DFT results

LiCu3 [Pm-3m]; HSE06 hybrid DFT; shear modulus (VRH average): 34.47 GPa; isotropic Young's modulus in the Voigt–Reuss–Hill (VRH) scheme: 90.94 GPa; elastic constant C11: 107.5 GPa; elastic constant C12: 71.82 GPa; elastic constant C44: 53.47 GPa; VRH Poisson's ratio: 0.319
trigonal Ag3 C6 Cd1 K1 N6 [P312, trigonal]; MACE-MPA-0 (machine-learned potential) (remark: doubtful: it relaxed to a cell whose proportions differ from the given one's by over 8%); shear modulus (VRH average): 6.83 GPa; isotropic Young's modulus in the Voigt–Reuss–Hill (VRH) scheme: 18.86 GPa; elastic constant C11: 25.25 GPa; elastic constant C12: 15.87 GPa; elastic constant C13: 36.66 GPa; elastic constant C33: 104.0 GPa
tetragonal Cu1 Ni2 Pt12 [I4/m, tetragonal]; EAM (force field); shear modulus (VRH average): 73.00 GPa; isotropic Young's modulus in the Voigt–Reuss–Hill (VRH) scheme: 201.1 GPa; elastic constant C11: 354.7 GPa; elastic constant C12: 223.4 GPa; elastic constant C13: 241.9 GPa; elastic constant C33: 342.2 GPa
tetragonal Ge2 Ir1 Ni4 Pd1 [P-4m2, tetragonal]; SevenNet-l3i5 (machine-learned potential); shear modulus (VRH average): 33.27 GPa; isotropic Young's modulus in the Voigt–Reuss–Hill (VRH) scheme: 93.94 GPa; elastic constant C11: 199.8 GPa; elastic constant C12: 160.5 GPa; elastic constant C13: 168.7 GPa; elastic constant C33: 207.8 GPa
tetragonal La1 Nd2 O1 Sn1 [P4/mmm, tetragonal]; SevenNet-0 (machine-learned potential); shear modulus (VRH average): 17.26 GPa; isotropic Young's modulus in the Voigt–Reuss–Hill (VRH) scheme: 48.02 GPa; elastic constant C11: 115.4 GPa; elastic constant C12: 56.54 GPa; elastic constant C13: 53.03 GPa; elastic constant C33: 108.3 GPa
orthorhombic indium antimonate (InSbO4) [Cmmm, orthorhombic], at the lattice parameters of BiSbO4; r2SCAN meta-GGA; shear modulus (VRH average): 60.34 GPa; isotropic Young's modulus in the Voigt–Reuss–Hill (VRH) scheme: 141.9 GPa; VRH Poisson's ratio: 0.175; longitudinal sound velocity v_l (polycrystalline): 5.128 km s⁻¹; transverse acoustic velocity v_T in polycrystalline form: 3.217 km s⁻¹; θ_D^el: 434.9 K
orthorhombic B1 Pt2 [Pnnm, orthorhombic]; PET-OMat-S (machine-learned potential); shear modulus (VRH average): 51.79 GPa; isotropic Young's modulus in the Voigt–Reuss–Hill (VRH) scheme: 144.3 GPa; VRH Poisson's ratio: 0.394; longitudinal sound velocity v_l (polycrystalline): 4.205 km s⁻¹; transverse acoustic velocity v_T in polycrystalline form: 1.762 km s⁻¹; θ_D^el: 250.4 K
tetragonal ordered GaP0.2Sb0.8 [I-4, tetragonal], at 3 GPa; DFT (PBEsol); shear modulus (VRH average): 36.07 GPa; isotropic Young's modulus in the Voigt–Reuss–Hill (VRH) scheme: 92.53 GPa; elastic constant C11: 111.6 GPa; elastic constant C12: 46.48 GPa; elastic constant C13: 54.39 GPa
orthorhombic Hg1 Pb1 Se2 [Pnma, orthorhombic]; PET-OMAD-S (machine-learned potential); shear modulus (VRH average): 13.90 GPa; isotropic Young's modulus in the Voigt–Reuss–Hill (VRH) scheme: 36.11 GPa; structural energy difference relative to the P3m1 form: -0.31 meV/atom; VRH Poisson's ratio: 0.299; longitudinal sound velocity v_l (polycrystalline): 2.360 km s⁻¹; transverse acoustic velocity v_T in polycrystalline form: 1.264 km s⁻¹
tetragonal Al1 La2 O6 V1 [P4/mmm, tetragonal]; MACE-MPA-0 (machine-learned potential); shear modulus (VRH average): 86.07 GPa; isotropic Young's modulus in the Voigt–Reuss–Hill (VRH) scheme: 223.4 GPa; elastic constant C11: 306.5 GPa; elastic constant C12: 120.9 GPa; elastic constant C13: 127.4 GPa; elastic constant C33: 294.4 GPa
rhombohedral Mg1 S4 Te2 Zn5 [R3, rhombohedral]; PET-OMat-S (machine-learned potential); shear modulus (VRH average): 24.16 GPa; isotropic Young's modulus in the Voigt–Reuss–Hill (VRH) scheme: 63.19 GPa; elastic constant C11: 90.81 GPa; elastic constant C12: 41.56 GPa; elastic constant C13: 30.95 GPa; elastic constant C33: 104.4 GPa
ST12 carbon; r2SCAN meta-GGA; shear modulus (VRH average): 509.1 GPa; isotropic Young's modulus in the Voigt–Reuss–Hill (VRH) scheme: 1082 GPa; elastic constant C11: 1201 GPa; elastic constant C12: 50.67 GPa; elastic constant C13: 76.43 GPa; vs experiment: C (diamond, Fd-3m): shear modulus = 535 GPa, Young's modulus = 1140 GPa
monoclinic Cs2 S4 Sr1 Zn2 [C2/m, monoclinic]; DFT (PBEsol); shear modulus (VRH average): 17.64 GPa; isotropic Young's modulus in the Voigt–Reuss–Hill (VRH) scheme: 43.83 GPa; VRH Poisson's ratio: 0.242; longitudinal sound velocity v_l (polycrystalline): 3.525 km s⁻¹; transverse acoustic velocity v_T in polycrystalline form: 2.055 km s⁻¹
rhombohedral Ag1 Al4 Co2 Ir1 [R-3m, rhombohedral]; MACE-MPA-0 (machine-learned potential); shear modulus (VRH average): 57.80 GPa; isotropic Young's modulus in the Voigt–Reuss–Hill (VRH) scheme: 155.0 GPa; elastic constant C11: 263.8 GPa; elastic constant C12: 122.5 GPa; elastic constant C13: 102.3 GPa; elastic constant C33: 282.2 GPa
YCoRuGe2 [I-4m2]; MACE-MPA-0 (machine-learned potential); shear modulus (VRH average): 54.51 GPa; isotropic Young's modulus in the Voigt–Reuss–Hill (VRH) scheme: 142.3 GPa; elastic constant C11: 181.3 GPa; elastic constant C12: 85.31 GPa; elastic constant C13: 97.25 GPa; elastic constant C33: 177.1 GPa
trigonal Ba3 Fe2 O9 Pb1 [P-3m1, trigonal]; PET-OMat-S (machine-learned potential); shear modulus (VRH average): 66.41 GPa; isotropic Young's modulus in the Voigt–Reuss–Hill (VRH) scheme: 164.6 GPa; elastic constant C11: 196.2 GPa; elastic constant C12: 61.98 GPa; elastic constant C13: 58.38 GPa; elastic constant C33: 198.0 GPa
cubic As1 Cs2 F6 K1 [Fm-3m, cubic]; DFT (PBEsol); shear modulus (VRH average): 16.33 GPa; isotropic Young's modulus in the Voigt–Reuss–Hill (VRH) scheme: 42.49 GPa; elastic constant C11: 70.96 GPa; elastic constant C12: 17.87 GPa; elastic constant C44: 11.67 GPa
trigonal Co1 Rh5 [P-3m1, trigonal]; MACE-MPA-0 (machine-learned potential); shear modulus (VRH average): 137.9 GPa; isotropic Young's modulus in the Voigt–Reuss–Hill (VRH) scheme: 353.3 GPa; elastic constant C11: 484.5 GPa; elastic constant C12: 183.1 GPa; elastic constant C13: 151.5 GPa; elastic constant C33: 480.3 GPa
trigonal Pt2 Si4 Ti3 [P3m1, trigonal]; PET-OMat-S (machine-learned potential); shear modulus (VRH average): 30.50 GPa; isotropic Young's modulus in the Voigt–Reuss–Hill (VRH) scheme: 84.40 GPa; elastic constant C11: 126.6 GPa; elastic constant C12: 102.2 GPa; elastic constant C13: 118.0 GPa; elastic constant C33: 218.3 GPa
cubic Co1 H6 Rb3 [Fm-3m, cubic]; MACE-MPA-0 (machine-learned potential); shear modulus (VRH average): 12.64 GPa; isotropic Young's modulus in the Voigt–Reuss–Hill (VRH) scheme: 32.51 GPa; elastic constant C11: 43.39 GPa; elastic constant C12: 16.26 GPa; elastic constant C44: 12.06 GPa; VRH Poisson's ratio: 0.286
tetragonal In4 N1 Sb3 [I-42m, tetragonal]; DFT (PBEsol); shear modulus (VRH average): 21.20 GPa; isotropic Young's modulus in the Voigt–Reuss–Hill (VRH) scheme: 56.41 GPa; elastic constant C11: 76.24 GPa; elastic constant C12: 45.77 GPa; elastic constant C13: 45.84 GPa; elastic constant C33: 71.79 GPa
tetragonal Ru8 W1 [I4/mmm, tetragonal]; GFN1-xTB (tight binding); shear modulus (VRH average): 143.1 GPa; isotropic Young's modulus in the Voigt–Reuss–Hill (VRH) scheme: 352.6 GPa; elastic constant C11: 450.1 GPa; elastic constant C12: 59.06 GPa; elastic constant C13: 152.8 GPa; elastic constant C33: 345.1 GPa
triclinic B4 Ta3 W1 [P-1, triclinic]; MACE-MPA-0 (machine-learned potential); shear modulus (VRH average): 206.7 GPa; isotropic Young's modulus in the Voigt–Reuss–Hill (VRH) scheme: 520.9 GPa; highest phonon frequency at q = 0 for the cell used in the calculation: 625.0 cm⁻¹; total-energy difference E − E(ordered Cm): 1.442 meV/atom; VRH Poisson's ratio: 0.260; longitudinal sound velocity v_l (polycrystalline): 6.661 km s⁻¹
hexagonal Cs1 S4 Tl1 Y2 [P-6m2, hexagonal]; PET-MAD-S 1.6 (machine-learned potential); shear modulus (VRH average): 26.93 GPa; isotropic Young's modulus in the Voigt–Reuss–Hill (VRH) scheme: 67.36 GPa; elastic constant C11: 86.54 GPa; elastic constant C12: 27.40 GPa; elastic constant C13: 24.21 GPa; elastic constant C33: 80.90 GPa